[DFT-PBE] Pb2NbSnO6 in P4/mmm, tetragonal: density of states within about 0.2 eV of the Fermi level = 0.343 states/eV per atom
[revPBE] WMoN2 in P-3m1, trigonal, (11-20) plane strained biaxially by -1%: density of states within about 0.2 eV of the Fermi level = 0.423 states/eV per atom, mean Fermi velocity = 7.501 10⁵ m/s
[DFT-PBEsol] W2PtAl5 in P4/mmm, tetragonal: density of states within about 0.2 eV of the Fermi level = 0.531 states/eV per atom
[DFT (LDA)] AgSbSe2 (silver antimony selenide) in R-3m, rhombohedral, lattice parameters set to AgAsSe2 values: density of states within about 0.2 eV of the Fermi level = 0.245 states/eV per atom, mean Fermi velocity = 6.863 10⁵ m/s
[DFT-r2SCAN] B2 CuZr, (111) plane strained biaxially by +2%: density of states within about 0.2 eV of the Fermi level = 1.389 states/eV per atom, mean Fermi velocity = 2.883 10⁵ m/s
[DFT-PBEsol] NbWGeSi3 in Amm2, orthorhombic: density of states within about 0.2 eV of the Fermi level = 0.265 states/eV per atom
[DFT-PBEsol] V3Mn3Sn2 in Pm, monoclinic, under 5 GPa: density of states within about 0.2 eV of the Fermi level = 0.817 states/eV per atom, spin polarisation near the Fermi level = 4.70 %, largest spin moment on one atom = 1.446 μB
[DFT-PBE] Cu3In in Pm-3m, cubic: density of states within about 0.2 eV of the Fermi level = 0.296 states/eV per atom, mean Fermi velocity = 11.50 10⁵ m/s